Simulation summary

compound & space group & system & theory & remark & result \\
\hline
Cd2K2SSeTe & Cm & under biaxial strain of +1.5% in the (001) plane & r²SCAN & doubtful & hole mass (harmonic mean over directions) 0.594 m_e \\
ordered Si0.5Ge0.5O2 & I-4 & [100]–[001] shear strain: +1.8% & LMBJ & doubtful & hole mass (harmonic mean over directions) 7.112 m_e \\
CO2 & C2/c & at 3 GPa & r²SCAN+D3(BJ) & - & hole mass (harmonic mean over directions) 2.758 m_e \\
C6H5N3OSe & P2_1 & under 6 GPa & rVV10 & - & hole mass (harmonic mean over directions) 3.789 m_e \\
BaZnO2 & P3121 & +2% uniaxial strain along [0001] & GGA-PBEsol & - & hole mass (harmonic mean over directions) 2.150 m_e; energy relative to the unstrained cell 1.542 meV/atom; uniaxial stress, positive in tension 1.641 GPa \\
BiHInRb & P3m1 & fixed RbGaBiH cell & GGA-PBEsol & - & hole mass (harmonic mean over directions) 0.068 m_e; shear modulus (Hill average) 14.48 GPa; Young's modulus (Hill average) 37.80 GPa; elastic constant C11 74.76 GPa; elastic constant C12 32.37 GPa \\
magnesium germanium arsenide & I-42d & under 1 GPa & WC & - & hole mass (harmonic mean over directions) 0.121 m_e \\
C8H2I4O4 & C2/m & under 4.5 GPa & rVV10 & - & hole mass (harmonic mean over directions) 0.669 m_e \\